r²SCAN gives wurtzite ZnO with Y on 4.17% of the cation sites and compensating vacancies on 2.08% of the cation sites (stress-free, one quasi-random Zn45Y2O48 cell, uniform polarization reversal through the layered hexagonal structure) (remark: not checked against measurements; includes an atom's hop to another site) a switching barrier of 122.4 meV per formula unit and an energy of the reversed state relative to the start, with the dopants left in place of 2.8 meV per formula unit.

r²SCAN predicts that wurtzite GaN with Ca on 8.33% of the cation sites and Sn on 8.33% of the cation sites (stress-free, one quasi-random Ga40Ca4Sn4N48 cell, lowest unconstrained path found for polarization reversal in 48 formula units) (remark: not checked against measurements) has a switching barrier of 92.8 meV per formula unit.

GGA-PBEsol predicts that wurtzite AlN with Zr on 6.25% of the cation sites and compensating vacancies on 2.08% of the cation sites ((0001) film at +2% biaxial strain, one quasi-random Al44Zr3N48 cell, uniform polarization reversal through the layered hexagonal structure) (remark: not checked against measurements) has a switching barrier of 168.7 meV per formula unit, an energy of the reversed state relative to the start, with the dopants left in place of 0.1 meV per formula unit and a spontaneous polarization (half the charge switched along c) of 113.2 μC/cm².

DFT-LDA gives polar o-ZrO₂ co-doped on the cation sublattice with Ge (6.25%) and Sn (6.25%) (stress-free, one quasi-random Zr28Ge2Sn2O64 cell, lowest unconstrained path found for polarization reversal in 32 formula units) (remark: not checked against measurements; the path passes a structure below both polar states) a switching barrier of 4.5 meV per formula unit.

r²SCAN predicts that wurtzite AlN with Mg on 25% of the cation sites and Zr on 25% of the cation sites, with the dopants filling adjacent basal planes in turn (stress-free, Al24Mg12Zr12N48 cell, uniform polarization reversal through the layered hexagonal structure) (remark: not checked against measurements) has a switching barrier of 60.9 meV per formula unit, an energy of the reversed state relative to the start, with the dopants left in place of 0.0 meV per formula unit and a spontaneous polarization (half the charge switched along c) of 116.9 μC/cm².

DFT-LDA gives polar o-HfO₂ co-doped on the cation sublattice with Al (6.25%) and Mo (3.12%) (stress-free, one quasi-random Hf29Al2MoO64 cell, uniform polarization reversal through the tetragonal structure) (remark: not checked against measurements; the tetragonal structure is distorted) a switching barrier of 48.3 meV per formula unit, an energy of the reversed state relative to the start, with the dopants left in place of 9.7 meV per formula unit and a spontaneous polarization (half the charge switched along c) of 52.5 μC/cm².

DFT-LDA predicts that ZrO₂:(V,N) in the polar Pca2₁ phase, 12.5% cation-site V and 6.25% anion-site N (stress-free, one quasi-random Zr28V4O60N4 cell, uniform polarization reversal with the polar and spacer layers swapping roles) (remark: not checked against measurements; the polar phase is strongly distorted; a more distorted form of the stress-free polar phase is lower) has a switching barrier of 18.1 meV per formula unit, an energy of the reversed state relative to the start, with the dopants left in place of 16.8 meV per formula unit and a spontaneous polarization (half the charge switched along c) of 37.0 μC/cm².

HSE06 on r2SCAN+rVV10 geometries gives wurtzite Al0.67Sc0.33N with Zn on 2.08% of the cation sites and Hf on 2.08% of the cation sites (stress-free, one quasi-random Al30Sc16HfZnN48 cell, uniform polarization reversal through the layered hexagonal structure) (remark: not checked against measurements) a switching barrier of 71.3 meV per formula unit.